Computed values

r2SCAN+U run on Ca7BeMn8Te8O48 [P1] finished: shear modulus = 57 GPa, Young's modulus = 145 GPa